DFT results

BrMoP (space group P63mc), two-dimensional crystal, 1-layer slab | LDA (remark: doubtful) | ionization energy: 3.72 eV
GeN8Si5 (space group Pm), Al_Si (site 4 of 5), 1-in-10 replacement | PBEsol | lattice constant a: 7.717 Å | lattice constant b: 2.952 Å | lattice constant c: 7.735 Å | mean distance from the doped site to its 4 nearest neighbours: 1.823 Å | change in volume per atom: 1.659 %
C2HfSi (space group Cm) | PBEsol | lattice constant a: 5.720 Å | lattice constant b: 3.303 Å | lattice constant c: 22.16 Å
Nb4CN (space group P21/m), (010) surface, 4.7 Å film | PET-OMAD-S (machine-learned potential) | surface energy: 2.81 J/m2
NbO5V(100) surface (space group Pmn21), thickness t = 3.7 Å | PET-MAD-S 1.6+D3(BJ) (machine-learned potential) | surface energy: 0.67 J/m2
BaCa (space group Pm-3m) | PBEsol | volume: 49.5 Å³/atom
GaLaO4Sr (space group I4mm), Pb_Ga, 1-in-5 replacement | PBEsol+D3 | net spin moment of the cell: 1 μB | largest spin moment on one atom: 0.231 μB
CdI2-type NiTe2(10-10) surface, thickness t = 10.0 Å | LDA (remark: doubtful: it includes the strain energy of another functional's geometry) | surface energy: 0.72 J/m2